First-principles data

r²SCAN ΔSCF on HSE06 geometries predicts that an O atom (bonded to 1 H at 0.98 Å and 2 Hf at 2.04 to 2.17 Å; bonded to the added H; 0.7 Å into the monoclinic HfO2 from the interface) at interstitial H (charge +1; 0.2 Å into the monoclinic HfO2 from the interface) in a stack of m-HfO$_2$(001)/a-SiO$_2$ heterostructure (remark: atoms' shifts narrowly missed their lab check; one small model of the interface) has a ΔE$_B$(O 1s) relative to the average inside defect-free monoclinic HfO$_2$ of 1.86 eV.
PBEsol at r²SCAN's lattice gives a pair made of Si replacing Sb and the Sb vacancy (SiSb–VSb) in zinc-blende GaSb (charge 0, C1 symmetry) an average distance between the defect Si and its 4 neighbouring Ga atoms in a supercell of 64 lattice sites sampled at a single k-point of 2.426 Å.